PET-MAD (a learned potential) predicts that a (11-22) grain boundary in Ru with C in hole 1 and its roomy atom taken out and its tight atom taken out has a segregation energy per defect of -0.557 eV and an excess volume of 1.13 Å.
PET-MAD (a learned potential) predicts that a Σ3(111) grain boundary in Mo with O in hole 3 has a segregation energy per defect of -2.17 eV and an excess volume of 0.606 Å.
PET-MAD (a learned potential) gives a Σ13(510) CSL boundary in Cu containing a roomy-site monovacancy and decorated with S in interstitial void 1 a segregation energy per defect of -0.939 eV and an excess volume of 0.783 Å.
PET-MAD (a learned potential) predicts that the Mo Σ13(510) GB with the atom at its large-volume site removed and the atom at its small-volume site replaced by S has a segregation energy per defect of -1.24 eV, a boundary energy of 1.78 J/m² and an excess volume of 1.30 Å.
PET-MAD (a learned potential) predicts that a Σ11(113) grain boundary in Cu with Si for its roomy atom has a segregation energy per defect of 0.292 eV, a boundary energy of 0.786 J/m² and an excess volume of 1.24 Å.
r2SCAN (on a learned potential's structure, mesh ang: 32) gives a Σ11(113) Mo grain boundary with C segregated to interstitial site 1 a segregation energy per defect of -2.79 eV and a boundary energy of 0.695 J/m².
r2SCAN gives a (20$\bar{2}$1) grain boundary in ruthenium doped interstitially with oxygen at position 1 a segregation energy per defect of -1.24 eV, a boundary energy of 0.186 J/m², an excess volume of 0.386 Å and a specific resistance of 0.823 fΩ m².
PET-MAD (a learned potential) gives a Σ5(210) grain boundary in Rh with S for its roomy atom a segregation energy per defect of -2.14 eV and an excess volume of 0.957 Å.
r2SCAN predicts that the carbon-decorated Σ11(113) boundary in copper (interstitial site no. 1, supercell of 2 base cells) has a segregation energy per defect of -0.862 eV, a boundary energy of -0.295 J/m², an excess volume of 0.309 Å and a specific resistance of 0.5356 fΩ m².
PET-MAD (a learned potential) gives the chlorine-decorated Σ11(113) boundary in iridium (interstitial site no. 1, supercell of 2 base cells) a segregation energy per defect of -0.43 eV, a boundary energy of 0.171 J/m² and an excess volume of 1.16 Å.
PET-MAD (a learned potential) predicts that the Mo Σ13(510) GB with co-segregated interstitial C (site 1) and interstitial S (site 2) has a segregation energy per defect of -1.88 eV, a boundary energy of -0.695 J/m² and an excess volume of 0.813 Å.
PET-MAD (a learned potential) predicts that the Cu Σ11(113) grain boundary with S at interstitial site 2 and O substituted at the tight site (2-fold supercell) has a segregation energy per defect of -0.258 eV and an excess volume of 1.26 Å.